HSE06-D3(BJ)//r²SCAN+rVV10 with a ωB97M-V cluster correction predicts that the etch step (*O)2SiCl2 + HCl(g) + H2O(g) → (*O)SiCl3 + *OH + H2O(g) (HCl breaking the Si-O back bond, with H2O as the proton's relay; once the site has reacted with 1 HCl) on α-cristobalite SiO2(101) slab terminated with Cl at an areal density of 4.9 nm⁻² (1.63 nm² cell) (remark: not checked against measurements) has a coadsorption energy E_coads of both reactant molecules (negative = bound) of -0.55 eV, a ΔE_rxn with reactants and products at infinite separation of 0.84 eV and an energy of reaction from infinitely separated reactants to surface-bound products prior to desorption of 0.33 eV.
rev-vdW-DF2//r²SCAN+rVV10 gives the etch step (*N)SiF3 + HF(g) + MeOH(g) → *NH + CH3OH(g) + SiF4(g) (HF breaking the last Si-N back bond, with MeOH as the proton's relay; once the site has reacted with 2 HF; the site also has a dative bond) on NH2/NH-terminated β-Si3N4(0001) (6.0 NH2/nm², 6.0 NH/nm²) (1.50 nm² cell) (remark: not checked against measurements; the reference surface relaxed to a lower form) a coadsorption energy E_coads of both reactant molecules (negative = bound) of -1.24 eV and a ΔE_rxn with reactants and products at infinite separation of -0.52 eV.